{"formula": "In-doped m-ZrO2 (P21/c), 6.25 cat% In, with 1.56% compensating O vacancies", "case": "epitaxially strained to the (001) plane of the polar phase at +2% biaxial strain, in its own lowest-energy orientation, single Zr30In2O63 SQS", "xc": "r²SCAN+rVV10", "volume per cation site [Å³]": 35.36, "mean in-plane stress (positive if tensile) [GPa]": 0.1}
{"formula": "Mg-doped m-HfO2 (P21/c), 3.12 cat% Mg, with 1.56% compensating O vacancies", "case": "epitaxially strained to the (111) plane of the polar phase at +2% biaxial strain, in its own lowest-energy orientation, single Hf31MgO63 SQS", "xc": "r²SCAN+rVV10", "volume per cation site [Å³]": 33.16, "mean in-plane stress (positive if tensile) [GPa]": -2.2}